First-principles data

compound, symmetry, case, functional, result
HgPbZn2Te4, C2/m, -, DFT-LDA, electronic density of states near the Fermi level (within about 0.2 eV) 0.342 states/eV per atom
Cu6Ge, R-3m, under 4 GPa, r²SCAN, electronic density of states near the Fermi level (within about 0.2 eV) 0.270 states/eV per atom
VSn2, P6_422, cell parameters taken from NbSn2, vdW-DF2, electronic density of states near the Fermi level (within about 0.2 eV) 0.787 states/eV per atom; degree of spin polarisation around EF 25.85 %; largest single-site spin moment (m_max) 0.511 μB
Sc4PtNi2Ge, R-3m, -, r2SCAN+rVV10, electronic density of states near the Fermi level (within about 0.2 eV) 0.632 states/eV per atom
NbNi, Pmma, -, SCAN, electronic density of states near the Fermi level (within about 0.2 eV) 1.059 states/eV per atom; average Fermi velocity 3.009 10⁵ m/s
Ta5Nb2, I4/mmm, "-4.5% biaxial strain in (001), no Poisson relaxation", GGA-PBEsol, electronic density of states near the Fermi level (within about 0.2 eV) 1.231 states/eV per atom; strain energy 112.5 meV per atom; mean in-plane normal stress in the tension-positive convention -24.66 GPa
A15 V3Ge, Pm-3n, +1.12% shear strain between [001] and [110], HSE, electronic density of states near the Fermi level (within about 0.2 eV) 0.968 states/eV per atom; strain energy -0.344 meV per atom; shear stress 0.163 GPa
Ni3Au2CuSn2, Pm, -, HSE, electronic density of states near the Fermi level (within about 0.2 eV) 0.339 states/eV per atom